First-principles data

r2SCAN meta-GGA gives an O atom (bonded to 3 In; 2.72 Å from the defect) at interstitial H (charge +1; as a hydroxyl; nearest metals In at 2.6 Å, In at 2.6 Å, In at 2.6 Å, In at 2.8 Å and In at 3.4 Å) in a-InZnO (In:Zn = 5:1) (remark: not checked against measurements; a learned potential made the glass; without the cell's charged background, about 0.2 eV higher per unit of positive charge; with the core hole its sign may differ) an initial-state ΔBE(O 1s) vs. the O mean in the defect-free film of 0.19 eV and an initial-state oxygen 1s core-electron binding energy minus that of the same atom without the defect of 0.14 eV.

r2SCAN+rVV10//rev-vdW-DF2 predicts that the splitting of adsorbed SiH2I2 into adsorbed SiHI2 and one hydrogen adatom on Si-terminated TaSi2(10-12) with silicon predeposited at an areal density of 11.8 atoms/nm² (1.53 nm² cell) (remark: not checked against measurements) has a Δ_rE for separately adsorbed species of -1.32 eV.

rev-vdW-DF2 gives SiHCl3 adsorbed on Ni/Si-terminated NiSi(111) precovered with 1.9 Me-amd per nm² (1.54 nm² cell, Me-amd: N,N'-dimethylacetamidinate) a length of the longest Cl-Si bond within the adsorbed species of 2.06 Å and a length of the Si–H bond in the adsorbed state of 1.48 Å.

transition-state theory on r2SCAN+rVV10 gives a lone Co adatom on the Pd-alloyed Cu(100) surface, with Pd in 25% of top-layer sites (remark: not checked against measurements; the added element's arrangement is assumed; the prefactor is assumed, and may be tenfold off) a per-path rate constant for adatom exchange with a surface atom at 25 °C of 0.0013 s⁻¹, a per-path rate constant for adatom exchange with a surface atom at 100 °C of 1.6 s⁻¹, a per-path rate constant for adatom exchange with a surface atom at 250 °C of 5800 s⁻¹ and a per-path rate constant for adatom exchange with a surface atom at 400 °C of 530000 s⁻¹.

r2SCAN ΔSCF predicts that an O atom (of a hydroxyl; neighbours Zn at 2.00 Å (which has 4 O), In at 2.16 Å (6 O), In at 2.29 Å (5 O); H at 1.010 Å; 1.01 Å from the defect) at interstitial H (charge -1; as a hydroxyl; nearest metals Zn at 2.5 Å, Zn at 2.6 Å, Zn at 2.6 Å, Ga at 2.7 Å and In at 2.7 Å) in non-crystalline In–Ga–Zn oxide with [In]:[Ga]:[Zn] = 2:1:3 (remark: a learned potential made the glass; it may ionize in a larger cell; metals trap two of the electrons, and in HSE06 such forms are almost never as stable as charge +1; without the cell's charged background, about 0.2 eV higher per unit of positive charge) has an O 1s core-level binding energy shift relative to the O average in the defect-free film of 0.35 eV.

HSE06 hybrid DFT predicts that the (Mg_In–V_In) defect complex in bixbyite In2O3 (Ia-3, cubic) (on the In site with 6 O neighbours at a mean 2.18 Å and the In site with 6 O neighbours at a mean 2.19 Å, net spin 4 μB at charge +2 and 3 μB at charge +1) (remark: the same atoms are lower as another defect) has a mass-weighted structural difference ΔQ = (Σ m_i ΔR_i²)^½ between charge states +2 and +1 of 2.93 amu^½ Å and a maximum atomic displacement between charge states +2 and +1 of 0.16 Å.

RPBE gives chlorine segregated at the Cu(111)∥Mo(110) coincidence interface (one solute atom per 1.11 nm², matched at 10:8 surface cells, rotated by 5.3°, Mo strained by 0.3% and -1.7%) (remark: the same calculation in r2SCAN missed its lab check; an idealized interface, with no sites tried inside the Mo; the conductor would break within itself first) a Δ(2γ_int) per solute atom in the Rice-Wang model, solute on the Mo fracture surface (negative = embrittling) of -3.85 eV.

rev-vdW-DF2 gives the band of the free N-H stretch of hydrogen-bonded NH2 bonded to Hf and Si (the lower in wavenumber of 2 such; one mode per cell) at the reacting site after the step N-HfCl(NH2)2* + NH3 → N-Hf(NH2)3* + HCl (earlier: HfCl4 binds at N-H and loses Cl as HCl, then NH3 replaces the grafted group's Cl with NH2, releasing HCl (twice)) on β-Si3N4(0001) with NH2 and NH coverages of 6.0 and 6.0 nm⁻² (1.5 nm² cell) (remark: not checked against measurements; the product may have lower forms) an IR intensity per cell from the dynamic dipole normal to the surface of 0.9 km/mol.

DFT (PBEsol) predicts that (Mg, W) co-doped monoclinic ZrO2 (P21/c) with 6.25% Mg and 6.25% W on the cation sites (stress-free, one quasi-random Zr28Mg2W2O64 cell) has a mean static dielectric constant at fixed strain of 21.7, a lowest eigenvalue of the clamped static dielectric tensor of 17.5, an intermediate principal component of the static permittivity tensor (clamped) of 22.8 and a highest principal component of the static clamped-strain permittivity of 24.7.

RPBE//rev-vdW-DF2 gives the elementary step Ti(CH2)(CH3)* → Ti(CH3)* + CH2* on Ti5Si3(0001) with mixed Si/Ti termination (remark: the program warned about an electronic state) a forward barrier E_a,fwd, referenced to the adsorbed reactant of 0.11 eV.

DFT (PBEsol) gives the band of the Mo-Cl stretch of Cl bonded to Mo (mixed with the Hf-O stretch of O bonded to Hf and Mo; Hf-O stretch of OH bonded to two Hf; 2 modes per cell) at the reacting site after the step O-H* + MoO2Cl2 → O-MoO2Cl* + HCl on (-111) facet of monoclinic HfO2 hydroxylated to 2.3 terminal and 2.3 bridging OH sites per nm² (1.3 nm² cell) (remark: the product may have lower forms) an average bond length for the stretching mode of 2.262 Å.

r2SCAN meta-GGA predicts that InP (space group F-43m) doped with 6.1×10²⁰ cm⁻³ Ga occupying 3.12% of the In sublattice (periodic array of neutral dopants, at the undoped r2SCAN+rVV10 lattice, site symmetry -43m) (remark: not checked against measurements) has a mean radius R_1 of the first coordination shell of Ga of 2.405 Å, a distance of Ga from the ideal lattice position of 0.00 Å and an average bond length of the replaced host atom before doping of 2.549 Å.